La6Mg5In (Cmmm) by r²SCAN => shortest La–Mg bond length 3.40 angstrom, shortest La–In bond length 3.42 angstrom
B3AsO6 (C2/c) by r2SCAN+SOC => spin-orbit-induced spin splitting in the valence band 0.00 meV, valence-band linear Rashba/Dresselhaus spin-splitting coefficient 0.00 eV Å, conduction-band spin splitting 0.00 meV, CB spin-splitting coefficient α 0.00 eV Å
Rb3LiCd2F9 (P-3m1) by r²SCAN => formation energy per atom -2.6 eV atom⁻¹
Al2Cu (I4/mmm) by r²SCAN => optical reflectivity R at 450 nm 76 %, optical reflectivity R at 550 nm 74 %, optical reflectivity R at 633 nm 83 %, optical reflectivity R at 650 nm 84 %
Pt8PdCa2Sr (R-3m) by r²SCAN => optical reflectivity R at 450 nm 54 %, optical reflectivity R at 550 nm 63 %, optical reflectivity R at 633 nm 64 %, optical reflectivity R at 650 nm 64 %
C20H18O2 (P-1) by r2SCAN+rVV10 => average C Bader charge 0.05 e, average H Bader charge 0.08 e, average O Bader charge -1.20 e
Al2Pd5Sc (I4/mmm) by r²SCAN => wavelength of the dip in R(λ) 670 nm, reflectivity at the bottom of the spectral dip 48 %
La2Rh4Ga3Sn (P-4m2) by r²SCAN => interband imaginary permittivity ε″ at 0.5 eV 50, interband imaginary permittivity ε″ at 0.75 eV 48, interband imaginary permittivity ε″ at 1 eV 53, interband imaginary permittivity ε″ at 1.25 eV 34, interband imaginary permittivity ε″ at 1.5 eV 20, interband imaginary permittivity ε″ at 2 eV 18
Mg2Pd4BiSb (R-3m) by r²SCAN => real dielectric function ε1(633 nm) 3.9, imaginary part of the relative permittivity at 633 nm 18
Ag2Sn3Se8 (C2/m) by r2SCAN+rVV10 => shortest Ag–Se bond length 2.62 angstrom, shortest Sn–Se bond length 2.63 angstrom
ScMg2BiO6 (R3) by GW (G0W0@r2SCAN) => calculated band gap 4.0 eV
Al2ZnPdLa (Imm2) by r²SCAN => 3d-projected electron count per Zn site in the occupied bands 9.9, centre of gravity of the occupied Zn 3d states with respect to the Fermi energy -7.22 eV, 3p-projected electron count per Al site in the occupied bands 2.4, centre of gravity of the occupied Al 3p states with respect to the Fermi energy -2.53 eV